With r2SCAN, we obtain for tetragonal Tc$_2$Al (#139) a worst-axis resistivity scaling figure of merit ρ$_0$ × λ of 12.8 ×10⁻¹⁶ Ω m².

Calculations on orthorhombic Ta$_2$NbW$_3$Mo$_6$ (#71) with r2SCAN yield a worst-axis resistivity scaling figure of merit ρ$_0$ × λ of 8.50 ×10⁻¹⁶ Ω m².

Calculations on tetragonal Ni$_2$RhAu (#123) with r2SCAN yield a worst-axis resistivity scaling figure of merit ρ$_0$ × λ of 10.6 ×10⁻¹⁶ Ω m² and a transport spin polarization of 33 %.

With r2SCAN, we obtain for rhombohedral Y$_3$Ir$_8$Zn (#160) a worst-axis resistivity scaling figure of merit ρ$_0$ × λ of 19.1 ×10⁻¹⁶ Ω m².

With r2SCAN, we obtain for orthorhombic Sc$_3$Ag$_4$Ge$_4$ (#71) a worst-axis resistivity scaling figure of merit ρ$_0$ × λ of 62.4 ×10⁻¹⁶ Ω m².

Calculations on La4SiTe3 (I4/mmm) with r2SCAN+rVV10 yield a worst-axis resistivity scaling figure of merit ρ$_0$ × λ of 30.5 ×10⁻¹⁶ Ω m².

With r2SCAN, we obtain for Ti3Rh12Sn (P4/mmm) a worst-axis resistivity scaling figure of merit ρ$_0$ × λ of 15.8 ×10⁻¹⁶ Ω m².

Calculations on tetragonal Co$_2$Ni$_9$Zn (#123) with r2SCAN yield a worst-axis resistivity scaling figure of merit ρ$_0$ × λ of 11.1 ×10⁻¹⁶ Ω m² and a transport spin polarization of 59 %.

Calculations on trigonal VCrC (#156) with r2SCAN yield a worst-axis resistivity scaling figure of merit ρ$_0$ × λ of 13.1 ×10⁻¹⁶ Ω m².

Calculations on orthorhombic CaNiAl$_4$ (#63) with r2SCAN yield a worst-axis resistivity scaling figure of merit ρ$_0$ × λ of 23.7 ×10⁻¹⁶ Ω m².

With r2SCAN, we obtain for monoclinic CaScMg$_4$ (#12) a worst-axis resistivity scaling figure of merit ρ$_0$ × λ of 18.5 ×10⁻¹⁶ Ω m².

With r2SCAN+rVV10, we obtain for orthorhombic Ca$_4$AlN (#63) a worst-axis resistivity scaling figure of merit ρ$_0$ × λ of 270 ×10⁻¹⁶ Ω m² and a transport spin polarization of 50 %.